At the harmonic transition-state theory on rev-vdW-DF2 level, the CH3CH2OH* + F* → CH3CH2O* + HF* step on the (110) surface of W (remark: this method missed its lab check on barriers; a lower minimum lies just before the saddle) shows a lg(kf/s⁻¹) at 200 °C, site-normalised, unit coverages of 9.9, a lg(kf/s⁻¹) at 300 °C, site-normalised, unit coverages of 10.4 and a lg(kf/s⁻¹) at 400 °C, site-normalised, unit coverages of 10.8.
At the DFT-PBEsol level, h-BN-like GaN with 16.7% La substitution on the cation sublattice, layers constrained to be planar (pinned to the wurtzite polymorph's (0001) surface mesh, biaxial in-plane strain of -3%, cation disorder from a single Ga40La8N48 SQS) (remark: not checked against measurements) shows an a-axis lattice constant of 3.217 Å and a c lattice parameter of 6.251 Å.
According to DFT (r2SCAN), the point defect Au_i in alpha-quartz O2Si has a shortest Au–O bond length, q = +1 of 2.08 Å and a shortest Au–Si bond length, q = -1 of 2.33 Å.
At the rev-vdW-DF2 level, conversion of one Mo(CH2CHCH2)4(g) with 24 N2O(g) to Mo(s), releasing 12 CO2(g), 10 H2(g) and 24 N2(g) (remark: this method missed its lab check, putting depositions too far uphill) shows an electronic energy of reaction of -54.48 eV, a thermodynamic driving force as ΔG of reaction at 200 °C, each gas at 1 bar of -71.35 eV, a thermodynamic driving force as ΔG of reaction at 300 °C, each gas at 1 bar of -74.27 eV and a thermodynamic driving force as ΔG of reaction at 400 °C, each gas at 1 bar of -77.25 eV.
At the BEEF-vdW on rev-vdW-DF2 geometries level, an ordered monolayer of the sulfonic acid C18H38O3S (R-SO3H → RSO3* + H*, R = octadecyl, H* on a surface anion) on clean monoclinic ZrO2(-111) (areal density 4.51 nm⁻², 2-molecule supercell) (remark: this kind of calculation missed its lab check; such changes were mostly too negative) shows a ΔΦ (vacuum level shift, no band bending) of -0.27 eV.
At the RPBE//rev-vdW-DF2 level, CH3CCHCCH2 adsorbed on the Co/Si termination of CoSi2(110) (remark: the same calculation in rev-vdW-DF2 missed its lab check) shows an E_form using CH4 gas and H2 gas as references of 5.68 eV.
At the PBE0-D3(BJ) on r2SCAN+rVV10 geometries level, the reaction Si-C + HF → Si-F + H-C of one molecule with one Si-C bond in amorphous SiBCN with 8% H (modelled as Si28B24N54C8H10) (at one 1.96 Å bond picked as typical, with the attacked Si bonded to 3 N and 1 C, and the leaving C to 1 B and 3 Si at angles of 80°, 108° and 134° to the bond) (remark: the glass is a bond-switching model; this glass's gap and easiest reactions may be those of defects) shows a calculated band gap Eg at Γ of the pristine host (no molecule present) of 4.09 eV.
At the hybrid DFT (HSE06) level, Cd on Ge's site in GeSi3 (P-4m2) (an ordered alloy) (remark: a further charge may be stable; this method missed its lab check) shows a maximum stable charge state of 0.00 e.
According to rev-vdW-DF2, a supported Ru4 cluster on the bare (10-10) facet of ZnO in the wurtzite (B4) structure (lowest-lying isomer found, unreacted with the support) (remark: the same calculation in r2SCAN+rVV10 missed its lab check; its magnetic state differs between methods) has a formation energy per metal atom (reference: bulk metal) of 2.70 eV and a binding energy per atom relative to free atoms (positive = bound) of 4.46 eV.
At the rev-vdW-DF2//r2SCAN+rVV10 level, the reaction ZnEt* → Zn* + Et* (further dissociation; following ZnEt2 → ZnEt* + Et*; the grafted Zn is bonded to three Ir of the surface) on bare Ir(111) (1.02 nm² cell) (remark: not checked against measurements) shows a ΔE_rxn of 0.09 eV.
According to B2GP-PLYP-D3(BJ)//ωB97X-D3(BJ), gaseous Zr(NEtMe)3 (name: tris(ethylmethylamido)zirconium) (remark: not checked against measurements; more diffuse functions might bind the anion more) has an adiabatic EA of 0.21 eV and an E(neutral) − E(anion) at the anion's equilibrium geometry of 0.22 eV.
At the LAK on r2SCAN geometries level, 1.85 at.% Bi-substituted Ge (Fd-3m, impurity density 8.1×10²⁰ cm⁻³) (regularly spaced neutral dopants, constrained to the pristine r2SCAN cell, no SO coupling, CBM assigned to the L point) (remark: the same calculation in HSE06 missed its lab check; the sampled k-points may miss some valleys) shows a Fermi energy measured from the top of the valence band of 1.091 eV, an increase in the optical gap ΔEg,opt of 0.334 eV, an optical (conductivity) effective mass of electrons of 0.194 mₑ and a bare free-carrier plasmon energy of 2.40 eV.
At the optB88-vdW on rev-vdW-DF2 geometries level, an ordered monolayer of the sulfonic acid C4H10O3S (R-SO3H → RSO3* + ½ H2, R = butyl) on clean Cu(111) (areal density 3.64 nm⁻², 1-molecule supercell) (remark: this kind of calculation missed its lab check; such changes were mostly too negative; noisy by about 0.05 eV) shows a work function difference (coated minus uncoated) of 0.04 eV.
According to ωB97M-V//ωB97X-D3(BJ), gaseous FeBr2 (name: iron dibromide) has a Fe 3d AO contribution to the excess-electron MO (optimized anion) of 64 %, a Fe 4s AO contribution to the excess-electron MO (optimized anion) of 34 % and a root-mean-square radius of the excess electron's orbital at the optimized anion geometry of 1.4 Å.
At the HSE06 on r2SCAN geometries level, a Ga atom (bonded to 5 O at 1.86 to 2.09 Å) in amorphous multicomponent oxide with In, Ga and Zn cations in a mole ratio of 2:1:2 (no defects, quench #1) (remark: such values missed their lab check; a learned potential made the glass) shows a ⁷¹Ga NMR quadrupolar coupling parameter C_Q of 27.1 MHz.
According to DFT (r2SCAN), the (Li_Zn + Sn_In) complex in GaInO4Zn (P2/m, #10) (Ga/Zn row ordering, q = 0, In site with 6 In–O bonds of 2.17–2.23 Å) (remark: such values missed their lab check) has an initial-state O 1s core-level binding energy shift relative to the pristine crystal for an atom 3.1 Å from the defect center (higher value of 2 inequivalent site types at that distance) of 0.32 eV, an O 1s binding energy shift relative to defect-free bulk in the initial-state approximation (single atom 3.7 Å from the defect centre) of 0.41 eV and an O 1s binding energy shift relative to defect-free bulk in the initial-state approximation (single atom 4.0 Å from the defect centre) of -0.48 eV.
At the rev-vdW-DF2 level, the reaction CH3NH2* → CH3* + NH2* on Al/Sc-terminated Al3Sc(111) shows a d(C–N) at the transition state for the bond being cleaved of 2.09 Å, a magnitude of the imaginary frequency at the transition state in the rigid-slab approximation of 487 1/cm, a net Bader charge of the adsorbate at the transition state of -0.59 e and an E_ZPE(TS) − E_ZPE(IS) of -0.18 eV.
According to ωB97M-V//ωB97X-D3(BJ), gaseous GeI3 (name: triiodogermyl radical) has an energy of the relaxed cation relative to the cation at the neutral geometry of -0.81 eV and an energy change of the anion on relaxation from the neutral geometry of -0.80 eV.
At the hybrid DFT (HSE06) level, wurtzite Al0.75Sc0.25N with substitutional Zn on 6.25% of cations, charge-compensated by N vacancies on 2.08% of the N sublattice (relaxed lattice parameters and positions (zero stress), one Al33Sc12Zn3N47 SQS, no configurational averaging) shows an ε⊥(0) relative to c at fixed strain of 8.99 and a low-frequency dielectric constant for E ∥ c, clamped cell of 11.50.
At the transition-state theory on HSE06-D3(BJ)//r2SCAN+rVV10 with a ωB97M-V cluster correction level, the reaction GeCl2(g) + Cl* → GeCl3* (insertion in a surface bond) at a surface Si atom on Cl-terminated Si(110) (in-plane supercell area 1.25 nm²) (remark: not checked against measurements; includes the strain of a crowded layer) shows a log10 of the reaction rate per free site in s⁻¹ from the gas at 1 Torr and 400 °C of -13.1, a log10 of the reaction rate per free site in s⁻¹ from the gas at 1 Torr and 600 °C of -9.8, a log10 of the reaction rate per free site in s⁻¹ from the gas at 1 Torr and 800 °C of -7.6, a log10 of the reaction rate per free site in s⁻¹ from the gas at 1 Torr and 1000 °C of -6.2, a log10[k(400 °C)/s⁻¹], starting from the adsorbed state of -5.2 and a log10[k(600 °C)/s⁻¹], starting from the adsorbed state of -1.3.
According to DFT (r2SCAN), interstitial O at the asymmetric 77° grain boundary (9 -5 -4 -3)/(-3 8 -5 -7) in hcp Ru (site ranked 47 of 116 from the most stable by a learned potential, 1.09 solute atoms per nm²) has a minimum O-Ru distance of 1.93 Å, a Bader charge of the O solute of -0.98 e and a volume of the Voronoi polyhedron around the O solute of 10.3 Å3.
At the hybrid DFT (HSE06) level, near-interface O vacancy in Al2O3/Si(001) (lower Si(001)/a-Al2O3 interface (interface 2), 3.8 Å into the a-Al2O3, site bonded to 3 Al) (remark: one site in one model) shows a total spin magnetic moment (q = +1) of 1 Bohr magnetons, a nearest Al–Al spacing across the vacancy for q = +1 of 2.97 Å and a maximum Hirshfeld spin moment on a single atom (Al), charge state +1 of 0.41 Bohr magnetons.
At the r2SCAN on r2SCAN+rVV10 geometries level, a C atom (bonded to H and 2 C, and to Ti of the surface; one of 3 alike) of intact adsorbed Pt(MeCp)Me3 on bare C54-TiSi2(001) (coverage 0.64 per nm²) (remark: the thin slab distorts; the surface is metastable, as it has a lower form; partly dissociated, with a bond stretched by over 18%; at best metastable, as a reacted form is lower) shows a ground-state Bader charge of C of -0.20 e, a final-state Bader charge of C, including the core-hole charge of -1.30 e, a Bader electrons gained by the adsorbate upon core-hole creation (overestimates the charge transfer) of 0.79 and a full span of initial-state C 1s XPS shifts within the set of like atoms (highest − lowest) of 0.22 eV.
At the ωB97M-V/SMD//B3LYP-D4 level, HF + GeH(GeH3)2(SiH3) → GeHF(GeH3)2 + SiH4 (in water) (1 molar in pure water, molecules treated as undissociated, explicit solvent omitted) (remark: checked against only a few measurements; the continuum hydrates HF too weakly) shows a ΔrG(25 °C) of -32.9 kJ/mol and an electronic energy of reaction of -21.4 kJ/mol.
At the r2SCAN+rVV10 level, a shorted capacitor of polar (Pca21) HfO2 (111) between N-ended VN(111) electrodes (6 cation planes thick, rock-salt VN strained to fit the film, abrupt single-domain model, polarization counted from cubic fluorite, at the interface that the polarization points toward) (remark: not checked against measurements; the electrode is strained by up to 7.3%; an electrode reconstructed) shows a density of atomic contacts across the interface between film-side O and electrode-side V of 4.5 per nm², a minimum O(film)–V(electrode) interatomic distance d_min of 1.90 Å, an average O(film)–V(electrode) contact distance of 1.98 Å, a density of atomic contacts across the interface between film-side Hf and electrode-side N of 6.7 per nm², a shortest contact distance between film Hf and electrode N atoms of 2.24 Å and an average Hf(film)–N(electrode) contact distance of 2.28 Å.
According to DD-RSH-CAM, the point defect P_Se in alpha-As2Se3 (Wyckoff position 4e, coordinated by 2 As at 2.41 Å on average) (remark: a further charge may be stable; this method missed its lab check) has a maximum stable charge state of 1 e and a lowest stable defect charge state of -1 e.
At the LAK on r2SCAN geometries level, an H atom (of a hydroxyl; nearest O at 0.970 and 2.21 Å; its O has In at 2.15 Å (which has 6 O), In at 2.17 Å (6 O), Zn at 2.25 Å (5 O)) at interstitial H (charge -1; as a hydroxyl; nearest metals In at 2.6 Å, In at 2.6 Å, Ga at 2.7 Å, Zn at 2.8 Å and In at 3.1 Å) in amorphous multicomponent oxide with In, Ga and Zn cations in a mole ratio of 3:1:2 (remark: such values missed their lab check, which had only other elements; a learned potential made the glass; it may ionize in a larger cell; metals trap two of the electrons, and in HSE06 such forms are almost never as stable as charge +1) shows a nuclear quadrupole coupling constant C_Q of ²H of 0.283 MHz and a ηQ of 0.05.
At the LAK on r2SCAN geometries level, an In atom (bonded to 5 O and 1 H; to 5 O without the defect; 2.02 Å from the defect) at an O vacancy holding two H (charge 0; as two H on metals; the missing O was bonded to 3 In; nearest metals In at 2.0 Å, In at 2.4 Å, In at 2.5 Å, In at 2.6 Å and In at 3.1 Å) in amorphous multicomponent oxide with In, Ga and Zn cations in a mole ratio of 5:1:6 (remark: such values missed their lab check, which had only other elements; a learned potential made the glass; includes a lasting rearrangement of the glass) shows a ¹¹⁵In C_Q of -108 MHz.
At the ωB97M-V//ωB97X-D3(BJ) level, the gas-phase dissociative ionization e⁻ + PbS → Pb⁺ + S + 2 e⁻ (remark: not checked against measurements) shows a thermochemical onset at 0 K of 10.65 eV.
At the PBEsol ΔSCF on HSE06+D3(BJ) geometries level, an O atom (bonded to 2 Hf at 1.94 to 1.99 Å with an angle of 110°; 0.0 Å from the defect's centre; 1.2 Å into the amorphous HfO2 from the interface) at an O dangling bond (backed by two Hf) (charge -1; 1.2 Å into the amorphous HfO2 from the interface) in a stack of a-HfO2 on monolayer WS2 (remark: atoms' shifts narrowly missed their lab check; one small model of the interface) shows an O 1s binding energy shift relative to the average inside the defect-free amorphous HfO2 of -0.89 eV, an initial-state contribution to the O 1s core-level shift relative to the mean line position inside defect-free amorphous HfO2 of -0.73 eV and a core-hole relaxation contribution to the O 1s chemical shift vs. the defect-free a-HfO2 interior average of -0.16 eV.
At the RPBE on rescaled r2SCAN geometries level, a freestanding nanowire (growth direction [100], diameter 1.26 nm) of MoSi2 (I4/mmm, #139) (30 atoms/cell, cell formula Mo10Si20, 300 K, I ∥ wire axis) (remark: not checked against measurements) shows a ballistic electrical conductance for a chemical potential shift of -0.2 eV of 8.12 G₀, a ballistic electrical conductance for a chemical potential shift of -0.1 eV of 7.84 G₀, a ballistic electrical conductance for a chemical potential shift of +0.1 eV of 7.00 G₀ and a ballistic electrical conductance for a chemical potential shift of +0.2 eV of 6.82 G₀.
At the PBE0-D3(BJ) level, the gas-phase reaction Al(acac)(CH3)2 → Al(CH3C(O)CHC(CH2)O)(CH3) + CH4 (acac: acetylacetonate) shows a magnitude of the imaginary vibrational wavenumber at the saddle point of 1400 1/cm, a d(C–H) at the transition state for the bond being cleaved of 1.481 Å, a d(Al–C) at the transition state for the bond being cleaved of 2.136 Å and a C···H distance in the TS geometry (bond making) of 1.448 Å.